When the lithium platinum oxide Li8PtO6 (space group #148) is calculated with DFT-r2SCAN, the formation energy is -1.8 eV atom⁻¹.
We ran DFT-r2SCAN on the magnesium molybdenum nitride Mg3MoN4 (space group #12) and found that its formation energy is -1.0 eV atom⁻¹.
When gadolinium orthoniobate (space group #13) is calculated with DFT-r2SCAN, the formation energy is -3.4 eV atom⁻¹.
We ran DFT-r2SCAN on the zinc manganese selenide Zn3MnSe4 (space group #121) and found that its formation energy is -0.9 eV atom⁻¹.